DFT results

PET-OMat-S (machine-learned potential) predicts that Ce3Pt4Ge2Si2 in Immm has a bulk modulus of 113 GPa.
PET-OMAD-S (machine-learned potential) predicts that rhombohedral MgHg₂Be₂Te₅ in R3m has a bulk modulus of 44 GPa.
DFT (PBEsol) predicts that rhombohedral Co₂Pt₂Ni₃ in R3̄m has a bulk modulus of 244 GPa.
PET-MAD-S 1.6 (machine-learned potential) predicts that rhombohedral Cu₈In₃Sn in R3m has a bulk modulus of 98 GPa.
DFT (PBEsol) predicts that tetragonal CsMg₄SbBi₂ in P4/mmm has a bulk modulus of 22 GPa.
HSE06 hybrid DFT predicts that hexagonal RhCu₆Pt in P6̄m2 has a bulk modulus of 160 GPa.
DFT (PBEsol) gives tetragonal Os₄Au₅ in I4/mmm a bulk modulus of 242 GPa.
PET-OMat-S (machine-learned potential) gives monoclinic WMoRuCo₅ in C2 a bulk modulus of 245 GPa.
MACE-MPA-0+D3(BJ) (machine-learned potential) gives rhombohedral Sr₂TeI₂ in R3̄m a bulk modulus of 21 GPa.
EAM (force field) predicts that hexagonal Co₅Al in P6̄2m has a bulk modulus of 183 GPa.
EAM (force field) predicts that trigonal Co₃CuAl₂ in P3m1 (remark: doubtful: it relaxed to a cell whose proportions differ from the given one's by over 8%) has a bulk modulus of 89 GPa.
MACE-MPA-0 (machine-learned potential) gives hexagonal MnAl₂Ge in P6₃/mmc a bulk modulus of 118 GPa.